[DFT (PBE)] ordered CuGa0.5Al0.5S2 [#82], (001) biaxial strain, ε = +0.75%: average volume per atom = 19.3 A^3/atom